Relaxed structures from a DFT study of Cu substituting for Ru at the coincidence interface of RuAl(110) with O-terminated α-quartz SiO2(0001)

They can include metastable forms and reference structures, such as a clean host or a free molecule. Learned potentials proposed many of the starting structures, and made any amorphous part.

A slab (Al66CuO72Ru65Si30, net moment 2.8 μB), relaxed in r2SCAN with the first 38 atoms held:
234
Lattice="0 8.4365 0 -14.9137 0 0 0 0 36.77" pbc="T T F"
Si -7.204 1.386 15.148
Si -12.244 1.448 15.185
Si -4.684 5.603 15.159
Si -9.737 5.685 15.162
Si -14.626 5.866 15.25
Si -2.287 1.564 15.309
O -5.94 1.934 15.997
O -3.353 5.96 16.013
O -13.342 0.714 16.137
O -10.944 1.733 16.104
O -10.786 4.905 16.141
O -5.75 5.009 16.231
O -13.321 6.007 16.181
O -8.534 6.11 16.173
O -8.107 0.61 16.287
O -1.005 1.626 16.315
O -3.445 1.168 16.419
O -0.766 5.387 16.441
Al -2.356 5.418 17.439
Al -5.171 1.172 17.478
Al -14.395 1.254 17.497
Ru -10.044 3.383 17.598
Ru -6.549 3.363 17.613
Al -11.093 0.989 17.743
Al -8.234 5.227 17.739
Al -11.251 5.661 17.727
Ru -9.485 7.542 17.656
Ru -12.856 7.611 17.681
Ru -3.693 7.573 17.708
Al -8.305 1.555 17.815
Ru -0.801 3.388 17.809
Al -14.129 5.356 17.78
Ru -6.838 7.683 17.772
Al -2.236 1.227 17.909
Ru -3.743 3.349 17.896
Al -5.337 5.646 17.859
Ru -0.823 7.485 17.901
Ru -12.723 3.238 17.984
O -13.85 2.84 6.516
O -3.939 2.792 6.521
O -1.362 6.991 6.505
O -8.909 2.721 6.588
O -11.407 6.96 6.598
O -6.421 6.984 6.593
O -14.808 1.988 7.497
O -4.863 2.017 7.595
O -12.313 6.107 7.624
O -2.323 6.223 7.551
O -9.788 1.907 7.67
O -7.325 6.198 7.675
Si -13.893 3.194 8.093
Si -8.889 3.178 8.139
Si -3.905 3.243 8.072
Si -6.388 7.443 8.143
Si -1.371 7.442 8.057
Si -11.426 7.358 8.166
O -2.023 0.373 8.545
O -7.046 0.363 8.648
O -9.605 4.507 8.648
O -4.531 4.614 8.579
O -12.164 0.233 8.693
O -14.595 4.512 8.652
O -2.674 2.88 9.048
O -12.682 2.804 9.083
O -7.626 2.887 9.105
O -10.183 7.031 9.143
O -5.142 7.111 9.115
O -0.162 7.079 9.061
Si -2.128 1.501 9.686
Si -14.581 5.696 9.74
Si -4.611 5.719 9.746
Si -12.168 1.432 9.769
Si -7.106 1.508 9.777
Si -9.635 5.646 9.785
O -10.681 1.662 10.347
O -0.69 1.809 10.36
O -13.101 5.902 10.351
O -8.167 5.872 10.415
O -3.167 5.988 10.426
O -5.656 1.753 10.454
O -3.15 0.975 10.827
O -8.16 1.047 10.915
O -5.646 5.19 10.873
O -13.171 1.056 10.991
O -10.647 5.183 10.966
O -0.667 5.324 10.958
Si -4.584 1.187 11.531
Si -9.642 1.25 11.515
Si -7.103 5.386 11.538
Si -14.647 1.339 11.58
Si -12.119 5.461 11.561
Si -2.14 5.508 11.582
O -5.076 8.214 12.142
O -7.549 3.986 12.21
O -2.607 4.081 12.177
O -10.077 8.298 12.21
O -0.335 8.435 12.244
O -12.652 4.133 12.302
O -9.653 2.454 12.592
O -12.096 6.663 12.637
O -4.417 2.251 12.741
O -14.622 2.484 12.723
O -7.03 6.532 12.673
O -2.112 6.602 12.781
Si -8.617 3.458 13.312
Si -3.534 3.455 13.337
Si -6.04 7.632 13.307
Si -11.108 7.737 13.321
Si -13.643 3.554 13.438
Si -1.216 7.782 13.425
O -6.903 0.407 13.914
O -11.975 0.523 13.895
O -4.506 4.58 13.929
O -9.376 4.739 13.913
O -14.522 4.74 14.098
O -2.16 0.432 14.163
O -7.919 2.688 14.528
O -5.18 6.995 14.502
O -10.319 7.054 14.541
O -12.825 2.854 14.632
O -2.597 2.952 14.568
O -0.221 7.22 14.566
Ru -12.732 1.353 19.647
Ru -6.72 1.249 19.701
Ru -3.724 5.442 19.713
Ru -9.725 5.492 19.737
Ru -0.831 5.543 19.743
Ru -0.732 1.232 19.795
Ru -9.741 1.259 19.776
Ru -3.823 1.291 19.783
Al -8.246 3.376 19.759
Al -5.326 3.401 19.849
Ru -12.699 5.441 19.759
Ru -6.783 5.497 19.777
Al -11.221 7.582 19.753
Al -5.241 7.584 19.803
Al -14.32 3.423 19.929
Al -11.103 3.402 19.913
Al -2.229 3.351 19.895
Al -14.136 7.593 19.856
Al -8.26 7.599 19.857
Al -2.345 7.638 19.882
Al -8.214 1.248 21.873
Al -14.183 1.266 21.915
Al -11.239 1.278 21.889
Al -5.292 1.275 21.91
Al -2.282 1.257 21.896
Ru -12.711 3.38 21.923
Ru -9.694 3.365 21.942
Ru -6.781 3.382 21.897
Ru -3.778 3.369 21.919
Al -14.216 5.49 21.894
Al -11.204 5.477 21.897
Al -8.258 5.504 21.901
Al -5.247 5.476 21.872
Al -2.29 5.492 21.916
Ru -12.691 7.591 21.899
Ru -9.748 7.602 21.91
Ru -6.742 7.587 21.924
Ru -3.793 7.595 21.921
Ru -0.775 7.593 21.916
Ru -0.797 3.374 21.972
Ru -12.715 1.248 24.025
Ru -9.725 1.285 24.013
Ru -6.76 1.263 24.024
Ru -3.776 1.266 24.01
Ru -0.786 1.257 24.017
Al -14.17 3.373 24.033
Al -11.244 3.374 24.02
Al -8.211 3.377 24.044
Al -5.295 3.371 24.003
Al -2.294 3.375 24.04
Ru -12.719 5.497 24.016
Ru -9.728 5.462 24.028
Ru -6.746 5.487 24.011
Ru -3.785 5.484 24.013
Ru -0.783 5.491 24.019
Al -14.204 7.592 24.034
Al -11.21 7.592 24.021
Al -8.264 7.59 24.036
Al -5.259 7.596 24.046
Al -2.28 7.591 24.011
Al -8.237 1.24 26.1
Al -14.223 1.281 26.104
Al -11.222 1.26 26.06
Al -5.258 1.256 26.124
Al -2.28 1.264 26.1
Ru -3.83 3.375 26.094
Ru -0.75 3.376 26.116
Al -14.217 5.468 26.105
Al -11.233 5.489 26.061
Al -8.226 5.508 26.095
Al -5.262 5.494 26.127
Al -2.281 5.485 26.101
Ru -6.746 7.594 26.148
Ru -3.73 7.592 26.135
Ru -12.636 3.373 26.235
Ru -9.701 3.376 26.213
Ru -6.817 3.374 26.209
Ru -12.744 7.595 26.239
Ru -9.777 7.59 26.196
Ru -0.756 7.592 26.192
Al -2.306 3.374 27.987
Ru -9.783 1.168 28.171
Ru -12.706 1.305 28.151
Al -5.248 3.375 28.19
Ru -12.706 5.444 28.155
Ru -9.781 5.58 28.166
Al -8.138 7.593 28.244
Al -5.23 7.593 28.158
Ru -6.756 1.295 28.262
Ru -3.738 1.266 28.319
Ru -0.827 1.271 28.292
Al -14.264 3.373 28.251
Ru -6.756 5.455 28.264
Ru -3.736 5.482 28.319
Ru -0.825 5.477 28.293
Al -2.256 7.593 28.26
Ru -8.432 3.374 28.409
Ru -14.175 7.591 28.371
Cu -11.414 7.591 28.384
Ru -11.009 3.377 28.45
Al -5.265 1.253 30.136
Al -5.263 5.496 30.136
Al -11.258 1.206 30.237
Al -8.304 1.233 30.177
Al -14.153 1.28 30.155
Al -2.248 1.982 30.23
Al -2.248 4.764 30.23
Al -14.154 5.463 30.159
Al -11.256 5.54 30.238
Al -8.307 5.514 30.175
Ru -9.716 7.592 30.232
Ru -12.706 3.374 30.27
